- monoclinic La7Y5Nb4O28 (lanthanum yttrium niobium oxide) in Pm, monoclinic: r2SCAN meta-GGA me* (DOS) 2.4 m_e, conduction band effective density of states Nc at 300 K 9.3e+19 cm⁻³, E_CB2 − E_CB1 0.02 eV, hole eff. mass 2.2 m_e, hole density-of-states effective mass 2.8 m_e, NV (300 K) 1.2e+20 cm⁻³
- tetragonal Ag2CoI4 (silver cobalt iodide) in I-42m, tetragonal: r²SCAN+U+rVV10 effective mass of electrons in the (001) plane 8.9 m_e
- tetragonal InSn2Se3 (indium tin selenide) in I4/mmm, tetragonal: r²SCAN+rVV10 ħω_p 3.37 eV, RMS Fermi velocity 7.09 ×10⁵ m/s, ρ0 × λ 32.3 ×10⁻¹⁶ Ω m², minimum plasma frequency 2.58 eV, maximum plasma frequency 3.70 eV, figure of merit ρλ along the optimal transport axis 26.3 ×10⁻¹⁶ Ω m²
- Y2Rh5Zn2In in P4/mbm: r2SCAN meta-GGA ħω_p 4.19 eV, RMS Fermi velocity 4.52 ×10⁵ m/s, ρ0 × λ 13.5 ×10⁻¹⁶ Ω m², minimum plasma frequency 3.14 eV, maximum plasma frequency 5.75 eV, figure of merit ρλ along the optimal transport axis 7.40 ×10⁻¹⁶ Ω m²
- monoclinic Br4Cl2K2W in C2/m, monoclinic: r²SCAN+U+rVV10 average Bader volume of K 22.1 Å³, average Bader volume of W 13.8 Å³, average Bader volume of Br 36.0 Å³, average Bader volume of Cl 30.1 Å³
- Nb4GaC3 in P63/mmc: r2SCAN meta-GGA electric field gradient Vzz at Ga -14.3 ×10²¹ V/m², Ga quadrupolar asymmetry parameter ηQ 0.00, unsigned quadrupole coupling constant (QCC) of Ga 59.1 MHz, position of the highest-frequency peak in the gallium NQR spectrum 29.6 MHz
- monoclinic strontium amide in P21/c, monoclinic: r2SCAN meta-GGA energy above hull (E_hull) 0.0 meV atom⁻¹, crystal binding energy relative to isolated atoms 3.60 eV per atom, mass per unit volume 2.45 g cm⁻³; vs measured: Sr(NH2)2 (anatase type, I41/amd): density = 2.45 g/cm³ (pycnometry)
- tetragonal SrCa4Cu2N4 (strontium calcium copper nitride) in P4/ncc, tetragonal: r²SCAN with spin–orbit coupling valence-band spin splitting 0.00 meV, valence-band spin-splitting constant 0.00 eV Å, conduction band spin-splitting energy 0.00 meV, linear spin-splitting coefficient of the conduction band 0.00 eV Å
- hexagonal Sc6AuSb2 (scandium gold antimonide) in P-62m, hexagonal, antimony-121 Mössbauer spectra: r2SCAN meta-GGA isomer shift (IS) at the Sb site relative to InSb 1.85 mm/s, eQV_zz(Sb) -0.16 mm/s, electric field gradient Vzz at Sb 0.37 ×10²¹ V/m², Sb quadrupolar asymmetry parameter ηQ 0.00
- Sc2Ir5ZnSi2 in P4/mbm: r2SCAN meta-GGA mean imaginary part of the interband dielectric function from 800 to 2500 nm 39
- SrMgZnGa2 in I-4m2: r2SCAN meta-GGA electric field gradient Vzz at Ga -1.30 ×10²¹ V/m², Ga quadrupolar asymmetry parameter ηQ 0.67, unsigned quadrupole coupling constant (QCC) of Ga 5.38 MHz, position of the highest-frequency peak in the gallium NQR spectrum 2.88 MHz
- orthorhombic La2O4 in Amm2, orthorhombic: r2SCAN meta-GGA avg. Bader charge (La) 2.11 e, avg. Bader charge (O) -1.06 e
- trigonal LiTi3S6 (lithium titanium sulfide) in P-3m1, trigonal: r²SCAN+rVV10 shear modulus μ 34.9 GPa, elastic modulus (E) 84.8 GPa, negative ratio of transverse to axial strain 0.21, mass per unit volume 3.20 g cm⁻³, bulk modulus B 43.4 GPa, universal elastic anisotropy index 2.4
- Tl4HgPu3O12 in Im-3m: r2SCAN meta-GGA energy above hull (E_hull) 120 meV atom⁻¹, crystal binding energy relative to isolated atoms 4.51 eV per atom, mass per unit volume 10.14 g cm⁻³, energy of formation including the spin-orbit interaction -1.911 eV per atom
- orthorhombic Mg-Ga compound MgGa4 in Imma, orthorhombic: r2SCAN meta-GGA optical reflectivity R at 450 nm 88 %, optical reflectivity R at 550 nm 87 %, optical reflectivity R at 633 nm 86 %, optical reflectivity R at 650 nm 87 %
- tetragonal Y-Pd-In compound YPdIn5 in P4/mmm, tetragonal: r2SCAN meta-GGA electric field gradient Vzz at Y -0.98 ×10²¹ V/m², Y quadrupolar asymmetry parameter ηQ 0.00, electric field gradient Vzz at Pd -0.53 ×10²¹ V/m², Pd quadrupolar asymmetry parameter ηQ 0.00, unsigned quadrupole coupling constant (QCC) of Pd 8.52 MHz, position of the highest-frequency peak in the palladium NQR spectrum 2.56 MHz